We ran DFT-PBEsol on Ca2Al3InO8 [Pm] and found that its formation energy is -2.79 eV/atom.

We ran DFT-HSE06 on Be3Hg2Se3Te2 [Cm] and found that its formation energy is -0.49 eV/atom.

When Cd1 N2 Si1 [I-42d, No. 122] is calculated with PET-MAD-S 1.6 (machine-learned potential), the formation energy is -0.74 eV/atom.

We ran DFT-r2SCAN on Br2 I4 In1 Na2 Sc1 [P-1, No. 2] and found that its formation energy is -1.50 eV/atom.

We ran DFT-PBEsol on Al1 P1 Se1 Zn1 [R3m, No. 160] and found that its formation energy is -0.61 eV/atom.

When Ag1 Mg1 Y2 [P4/mmm, No. 123] is calculated with DFT (LDA), the formation energy is -0.23 eV/atom.

When Ga1 N1 P1 Sb1 [P3m1, No. 156] is calculated with r2SCAN-L, the formation energy is 0.09 eV/atom.

When Ta2WMoP4 [P3m1] is calculated with MS-PBEl (remark: doubtful: it includes the strain energy of another functional's geometry), the formation energy is -0.61 eV/atom.

We ran DFT-HSE06 on CdTiN2 [R-3m] (remark: doubtful: it includes the strain energy of another functional's geometry) and found that its formation energy is -0.62 eV/atom.

We ran r2SCAN+SOC on Ag4 Ga2 Sc1 Zr1 [P-6m2, No. 187] and found that its formation energy is -0.21 eV/atom.

When Ru2CuAl3 [P4/mmm] is calculated with rSCAN (remark: doubtful: it includes the strain energy of another functional's geometry), the formation energy is -0.61 eV/atom.

We ran PET-OMat-S (machine-learned potential) on Al1 In1 P1 Sb1 [Pm, No. 6] and found that its formation energy is -0.22 eV/atom.

We ran DFT (LDA) on ordered In0.8Al0.2P [I-4, No. 82] and found that its formation energy is -0.30 eV/atom.

When ordered Sn0.125Ge0.875 [I-42m, No. 121] is calculated with DFT-HSE06, the formation energy is 0.03 eV/atom.

We ran r2SCAN+rVV10 on TiPtSSe3 [Pm] (remark: doubtful: it includes the strain energy of another functional's geometry) and found that its formation energy is -0.88 eV/atom.

We ran DFT-HSE06 on F6 Ni1 Sc1 [R-3, No. 148] and found that its formation energy is -3.07 eV/atom.